Crystal	System	Theory	Remark	Result
fcc Ir(111) junction with an Cl areal density of 6.9 × 10¹⁸ m⁻² between the two Ir leads	bottom-up layer sequence, 0° between close-packed rows, leads aligned with one another	LAK + Landauer transport	the same calculation in r2SCAN missed its lab check on sharp joins of pure metals; an idealized interface	specific resistance 1.06 fΩ m²; R̄ 66.3 %; Landauer conductance per unit area 0.6268 ×10¹⁵ S/m²
Σ3 asymmetric tilt grain boundary in face-centred cubic rhodium that joins an (55-7) plane to an (-1-13) plane about the [1-10] tilt axis	-	r2SCAN + Landauer transport	this method missed its lab check	specific resistance 0.353 fΩ m²; mean electron reflectance with the (55-7) grain as the incident side 43.3 %; mean electron reflectance with the (-1-13) grain as the incident side 46.3 %; Landauer conductance per unit area 1.269 ×10¹⁵ S/m²
(021) twin interface in MnP-type NiSi	-	LAK + Landauer transport	the same calculation in r2SCAN missed its lab check on pure metals' clean boundaries	specific resistance 2.62 fΩ m²; R̄ 59.7 %; Landauer conductance per unit area 0.2275 ×10¹⁵ S/m²
the asymmetric 91° grain boundary (9 -1 2)/(0 1 -5) in C11b MoSi2	-	r2SCAN + Landauer transport	this method missed its lab check on pure metals' clean boundaries; sensitive to the cell, as the crystal has few channels	specific resistance 22.2 fΩ m²; mean electron reflectance with the (9 -1 2) grain as the incident side 70.5 %; mean electron reflectance with the (0 1 -5) grain as the incident side 75.5 %; Landauer conductance per unit area 0.03293 ×10¹⁵ S/m²
the (21-34) twin boundary in hcp Re	-	LAK + Landauer transport	the same calculation in r2SCAN missed its lab check	specific resistance 1.23 fΩ m²; R̄ 59.5 %; Landauer conductance per unit area 0.4836 ×10¹⁵ S/m²
Σ59 (553)[1-10] symmetric tilt grain boundary in rock-salt TaC	-	PBEsol+SOC + Landauer transport	the same calculation in r2SCAN missed its lab check on pure metals' clean boundaries	specific resistance 1.23 fΩ m²; R̄ 58.0 %; Landauer conductance per unit area 0.4720 ×10¹⁵ S/m²
fcc Ir(111)/TaN(111)/fcc Ir(111) junction with 15 atomic layers of Ta-terminated rock-salt TaN	stack listed bottom to top, 4:3:4 surface unit cells, maximum strain 0.7%, twist between close-packed rows of successive crystals 30° then 30°, leads aligned	LAK + Landauer transport	the same calculation in r2SCAN missed its lab check on sharp joins of pure metals; an idealized interface; a lower structure may exist	specific resistance 2.22 fΩ m²; R̄ 80.4 %; Landauer conductance per unit area 0.3627 ×10¹⁵ S/m²
bcc Mo(110) / Mo-terminated A15 Mo3Si(001) junction	bottom-up sequence, lattice matching 20:6 (surface cells), largest strain 2%, in-plane rotation of close-packed rows 10° per successive crystal	PBEsol + Landauer transport	the same calculation in r2SCAN missed its lab check on sharp joins of pure metals; an idealized interface; may not be converged	specific resistance 1.40 fΩ m²; mean reflection coefficient for electrons arriving from the bottom Mo layer 65.6 %; R̄ for electrons incident from the upper Mo₃Si 48.5 %; Landauer conductance per unit area 0.4086 ×10¹⁵ S/m²
Σ3 asymmetric tilt grain boundary in face-centred cubic aluminum that joins an (7 7 -11) plane to an (-5 -5 13) plane about the [1-10] tilt axis	-	PBEsol + Landauer transport	the same calculation in r2SCAN missed its lab check	specific resistance 0.257 fΩ m²; mean electron reflectance with the (7 7 -11) grain as the incident side 27.1 %; mean electron reflectance with the (-5 -5 13) grain as the incident side 28.3 %; Landauer conductance per unit area 1.080 ×10¹⁵ S/m²
the bcc Mo(110) / 7.8 Cl atoms per nm² / fcc Cu(111) junction	listed from the bottom up, matched at 11:14 surface cells, strained by up to 1.7%, each crystal's close-packed rows turned from the last one's by 4°	PBEsol + Landauer transport	the same calculation in r2SCAN missed its lab check on sharp joins of pure metals; an idealized interface	specific resistance 1.93 fΩ m²; mean reflection coefficient for electrons arriving from the bottom Mo layer 70.1 %; 1 − T̄ for electrons incident from the upper Cu (T̄ = mean transmission probability) 67.9 %; Landauer conductance per unit area 0.3574 ×10¹⁵ S/m²
Ru(0001)/a-Ta₃SiN₂/Ru(0001) sandwich with a roughly 10 Å melt-quenched Ta₃SiN₂ layer between hcp Ru electrodes	averaged over 3 small configurations, listed bottom upward, close-packed rows parallel	r2SCAN + Landauer transport	this method missed its lab check on sharp joins of pure metals; a learned potential made the glass	specific resistance 3.57 fΩ m²
(10-11) twin interface in WC-type TaN	-	PBEsol+SOC + Landauer transport	the same calculation in r2SCAN missed its lab check on pure metals' clean boundaries; sensitive to the cell, as the crystal has few channels; may not be converged	specific resistance 118 fΩ m²; R̄ 66.1 %; Landauer conductance per unit area 0.005593 ×10¹⁵ S/m²
Σ25 (430)[001] symmetric tilt grain boundary in CsCl-type RhAl	-	LAK + Landauer transport	the same calculation in r2SCAN missed its lab check on pure metals' clean boundaries	specific resistance 2.11 fΩ m²; R̄ 46.1 %; Landauer conductance per unit area 0.2186 ×10¹⁵ S/m²
(10-13) twin boundary in WC-type WC	-	LAK + Landauer transport	the same calculation in r2SCAN missed its lab check on pure metals' clean boundaries	specific resistance 10.0 fΩ m²; R̄ 66.8 %; Landauer conductance per unit area 0.06669 ×10¹⁵ S/m²
hcp Ru(0001)–O–Ru(0001) junction with 7 O atoms per nm²	sequence from the lowest layer up, close-packed atomic rows parallel to each other	PBEsol + Landauer transport	the same calculation in r2SCAN missed its lab check on sharp joins of pure metals; an idealized interface; a lower structure may exist	specific resistance 0.440 fΩ m²; R̄ 42.7 %; Landauer conductance per unit area 0.9690 ×10¹⁵ S/m²
the hcp Ti(0001) / fcc Rh(111) junction	listed from the bottom up, matched at 13:16 surface cells, strained by up to 0.8%, each crystal's close-packed rows turned from the last one's by 14°	r2SCAN + Landauer transport	this method missed its lab check; an idealized interface; may not be converged	specific resistance 2.45 fΩ m²; mean reflection coefficient for electrons arriving from the bottom Ti layer 56.9 %; 1 − T̄ for electrons incident from the upper Rh (T̄ = mean transmission probability) 86.8 %; Landauer conductance per unit area 0.2935 ×10¹⁵ S/m²
the Σ43 (335)[1-10] symmetric tilt grain boundary in rock-salt HfN	-	PBEsol+SOC + Landauer transport	the same calculation in r2SCAN missed its lab check on pure metals' clean boundaries	specific resistance 2.30 fΩ m²; R̄ 72.6 %; Landauer conductance per unit area 0.3155 ×10¹⁵ S/m²
8.9°[111] (0 1 -1)/(1 5 -6) ATGB in fcc Cu	-	PBEsol + Landauer transport	the same calculation in r2SCAN missed its lab check; a lower structure may exist; may depend on the cell's size; may not be converged	specific resistance 0.0539 fΩ m²; mean electron reflectance with the (0 1 -1) grain as the incident side 6.15 %; mean electron reflectance with the (1 5 -6) grain as the incident side 5.73 %; Landauer conductance per unit area 1.102 ×10¹⁵ S/m²
the bcc W(110) / about 10 Å of melt-quenched Ti2ON / bcc W(110) junction	the lowest in energy of 3 small samples, listed from the bottom up, close-packed rows parallel	LDA + Landauer transport	the same calculation in r2SCAN missed its lab check on sharp joins of pure metals; a learned potential made the glass; the film has reacted with the leads; its magnetic state is unsure	specific resistance 4.96 fΩ m²; R̄ 82.1 %; Landauer conductance per unit area 0.1655 ×10¹⁵ S/m²
the (30-31)[1-210] symmetric tilt grain boundary in hcp Os	-	r2SCAN + Landauer transport	this method missed its lab check; may not be converged	specific resistance 1.08 fΩ m²; R̄ 56.0 %; Landauer conductance per unit area 0.5171 ×10¹⁵ S/m²
Σ51 (117)[1-10] symmetric tilt grain boundary in fluorite CoSi2	-	PBEsol + Landauer transport	the same calculation in r2SCAN missed its lab check on pure metals' clean boundaries; may depend on the cell's size	specific resistance 1.88 fΩ m²; R̄ 60.3 %; Landauer conductance per unit area 0.3205 ×10¹⁵ S/m²
asymmetric 61.9° grain boundary (1 -5 5)/(-7 -1 1) (Σ17) in fluorite PtAl2	-	PBEsol+SOC + Landauer transport	the same calculation in r2SCAN missed its lab check on pure metals' clean boundaries; may depend on the cell's size; a form of nearly equal energy has another resistance; may not be converged	specific resistance 1.46 fΩ m²; mean electron reflectance with the (1 -5 5) grain as the incident side 55.5 %; mean electron reflectance with the (-7 -1 1) grain as the incident side 56.1 %; Landauer conductance per unit area 0.3820 ×10¹⁵ S/m²
the Σ65 (11 3 0)[001] symmetric tilt grain boundary in bcc Ta	-	LAK + Landauer transport	the same calculation in r2SCAN missed its lab check	specific resistance 0.686 fΩ m²; R̄ 53.6 %; Landauer conductance per unit area 0.7823 ×10¹⁵ S/m²
Σ3 (11-1)/(-1-15)[1-10] asymmetric tilt grain boundary in L12 Al3Sc	-	r2SCAN + Landauer transport	this method missed its lab check on pure metals' clean boundaries	specific resistance 2.16 fΩ m²; mean electron reflectance with the (11-1) grain as the incident side 53.4 %; mean electron reflectance with the (-1-15) grain as the incident side 56.1 %; Landauer conductance per unit area 0.2536 ×10¹⁵ S/m²
the Σ85 (13 1 0)[001] symmetric tilt grain boundary in bcc Mo	-	PBEsol + Landauer transport	the same calculation in r2SCAN missed its lab check	specific resistance 0.272 fΩ m²; R̄ 25.8 %; Landauer conductance per unit area 0.9458 ×10¹⁵ S/m²
junction of two bcc W(110) electrodes separated by Cl at 7 atoms per nm²	sequence from the lowest layer up, close-packed atomic rows parallel to each other	LAK + Landauer transport	the same calculation in r2SCAN missed its lab check on sharp joins of pure metals; an idealized interface; a lower structure may exist	specific resistance 1.66 fΩ m²; R̄ 53.6 %; Landauer conductance per unit area 0.3234 ×10¹⁵ S/m²
hcp Ru(0001) / Zr-terminated CrB-type ZrSi(010) junction	bottom-up sequence, lattice matching 15:7 (surface cells), largest strain 2.1%, in-plane rotation of close-packed rows 5° per successive crystal	r2SCAN + Landauer transport	this method missed its lab check on sharp joins of pure metals; an idealized interface	specific resistance 3.38 fΩ m²; mean reflection coefficient for electrons arriving from the bottom Ru layer 88.5 %; R̄ for electrons incident from the upper ZrSi 41.2 %; Landauer conductance per unit area 0.1918 ×10¹⁵ S/m²
stacking fault on (1 1 0) with displacement vector 1/4[1 -1 1] in C11b WSi2	-	LAK + Landauer transport	the same calculation in r2SCAN missed its lab check on pure metals' clean boundaries; sensitive to the cell, as the crystal has few channels	specific resistance 30.2 fΩ m²; R̄ 79.5 %; Landauer conductance per unit area 0.02631 ×10¹⁵ S/m²
Cu(111) (fcc)/TiSi(010) (FeB-type) contact	ordered bottom → top, 12:2 lateral supercell, strained ≤0.7%, close-packed directions in parallel	LAK + Landauer transport	the same calculation in r2SCAN missed its lab check on sharp joins of pure metals; an idealized interface	specific resistance 6.13 fΩ m²; mean reflection coefficient for electrons arriving from the bottom Cu layer 89.7 %; R̄ for electrons incident from the upper TiSi 52.0 %; Landauer conductance per unit area 0.1155 ×10¹⁵ S/m²
bcc molybdenum (110) junction with an approximately 4 Å thick melt-quenched MoO₃ film at the interface	most stable of 3 small samples, stacking sequence given bottom to top, close-packed rows aligned	PBEsol + Landauer transport	the same calculation in r2SCAN missed its lab check on sharp joins of pure metals; a learned potential made the glass; the film has reacted with the leads	specific resistance 3.53 fΩ m²; R̄ 80.9 %; Landauer conductance per unit area 0.2290 ×10¹⁵ S/m²
asymmetric 73° grain boundary (1 0 -1)/(2 -1 -9) in D023 Al3Zr	-	r2SCAN + Landauer transport	this method missed its lab check on pure metals' clean boundaries; may not be converged	specific resistance 3.16 fΩ m²; mean electron reflectance with the (1 0 -1) grain as the incident side 59.2 %; mean electron reflectance with the (2 -1 -9) grain as the incident side 52.7 %; Landauer conductance per unit area 0.1771 ×10¹⁵ S/m²
(110) BCC Nb/(111) FCC Rh stack	bottom-up sequence, lattice matching 9:11 (surface cells), largest strain 0.3%, in-plane rotation of close-packed rows 5° per successive crystal	r2SCAN + Landauer transport	this method missed its lab check; an idealized interface; it has moments that may be an artifact	specific resistance 0.777 fΩ m²; mean reflection coefficient for electrons arriving from the bottom Nb layer 57.9 %; 1 − T̄ for electrons incident from the upper Rh (T̄ = mean transmission probability) 64.3 %; Landauer conductance per unit area 0.7862 ×10¹⁵ S/m²